[r2SCAN meta-GGA] MnIrCoSi (space group Imm2): bulk modulus B0 = 240 GPa
[PET-OMat-S (machine-learned potential)] MgTl2SiTe3Se (space group Cm): isotropic aggregate VS = 1.237 km/s, elastic Debye temperature θD = 128.8 K
[PBEsol+DMFT] Rh₂CoS₄ (space group No. 227): largest persistent d-electron local moment in the paramagnet = 0.513 μB, largest instantaneous d-electron local moment = 1.568 μB, ratio of the quasiparticle effective mass to the band mass = 1.368
[DFT (PBEsol)] Ba6Sr2Pd (space group Fm-3m), (111) surface, 14.4 Å film: E_vac − EF = 2.44 eV
[HSE06 hybrid DFT] Zn3GeTe2F6 (space group C2), neutral F interstitial, 36-atom cell: maximum atomic displacement in the host lattice = 0.520 Å
[r2SCAN+rVV10] Al₂Ti₅C₃ MAX phase, Ru dopant on an Al site (RuAl), substituted fraction x = 1/8: substitutional energy = 1.52 eV
[r2SCAN meta-GGA] HgCu₂GeSe₂Te₂ (space group No. 42), (110) surface plane, 8.9 Å thick: ionisation energy = 4.90 eV
[r2SCAN meta-GGA] Cu₂Ag₇ (space group No. 148): unit cell dimension a = 4.938 Å, lattice parameter c = 20.57 Å, density ρ = 10.12 g/cc, avg. NN distance rNN = 2.760 Å, minimum interatomic distance = 2.757 Å